PET-OMAD-S (machine-learned potential) predicts that the calcium silver selenide CaAg₂Se₂ [P3̄m1, trigonal] has a Voigt–Reuss–Hill shear modulus of 20.94 GPa, a Young's modulus E in the Hill approximation of 55.94 GPa, a C11 of 89.46 GPa, a C12 of 46.29 GPa, a C13 of 40.05 GPa and a C33 of 80.28 GPa.
DFT (r2SCAN) predicts that Ga2SbAs [R3m] (2 + 2 superlattice) has a mass density of 5.413 g/cc, a ⟨dNN⟩ of 2.518 angstrom, a cell length a of 4.178 angstrom, a c-axis lattice parameter of 40.93 angstrom, an average distance from As to its 4 nearest neighbors of 2.511 angstrom and an average distance from Sb to its 4 nearest neighbors of 2.608 angstrom.
DFT-LDA predicts that HfZr3Zn2In2 [I4mm] has a calculated bandgap of 0.00 eV.
BEEF-vdW predicts that the barium hafnium zirconium phosphide Ba₂HfZrP₄ [P2/m, monoclinic] has a V/N of 24.8 A^3/atom.
r2SCAN+D3(BJ) gives SiCl₂ [Pnma, orthorhombic] a formation energy of -1.17 eV per atom.
DFT (PBEsol) predicts that Mg6AuAg [I4/mmm] has a formation energy of -0.22 eV per atom.
DFT (PBEsol) gives InGa [P-6m2] a D(E) averaged from about 0.2 eV below to about 0.2 eV above EF of 0.443 states/eV per atom, an avg. Fermi velocity vF of 13.78 10⁵ m/s, a Voigt–Reuss–Hill shear modulus of 2.53 GPa, a Young's modulus E in the Hill approximation of 7.46 GPa, a C11 of 48.51 GPa and a C12 of 46.43 GPa.
GAM gives InGa3AlSb5 [R3m] a V/N of 32.8 A^3/atom.